## the fifth transition state in the aqueous cleavage of the Si-N bond of Si(NH2)F2-NH2 (a cluster model of silicon nitride) by acid hydrolysis with H3O⁺, 3 further explicit waters, etchant at 1 mol/L, associative path; at this point: Si-N breaks and H transfer
B3LYP-D4/C-PCM results
silicon–nitrogen separation along the bond to the leaving group: 2.919 Å
imaginary frequency (absolute value): 143 1/cm

## the second transition state in the aqueous cleavage of the Si-N bond of Si(NHSiH3)F2-NHSiH3 (a cluster model of silicon nitride) by HF, 3 further explicit waters, etchant at 1 mol/L, associative path; at this point: H transfer
B3LYP-D4/C-PCM results
silicon–nitrogen separation along the bond to the leaving group: 1.799 Å
imaginary frequency (absolute value): 847 1/cm

## fourth transition state in the aqueous cleavage of the Si-N bond of SiF2-NH in the ring SiF2NH(SiH2NH)2 (a cluster model of silicon nitride) by HF, 3 further explicit waters, etchant at 1 mol/L, associative path; at this point: Si-N breaks
B3LYP-D4/C-PCM results
silicon–nitrogen separation along the bond to the leaving group: 2.780 Å
imaginary frequency (absolute value): 82 1/cm

## the sixth transition state in the aqueous cleavage of the Si-N bond of Si(NHSiH3)2(NH2)-NH2 (a cluster model of silicon nitride) by water (helped by H3PO4), 3 further explicit waters, etchant at 1 mol/L, associative path; at this point: Si-N breaks
B3LYP-D4/C-PCM results
silicon–nitrogen separation along the bond to the leaving group: 2.655 Å
imaginary frequency (absolute value): 74 1/cm